Computed values

gas-phase dissociation SnMe3(NMe2) → SnMe3 + NMe2 by PBE0-D3(BJ)//ωB97X-D3(BJ) (remark: not checked against measurements) → BDE at 0 K 2.56 eV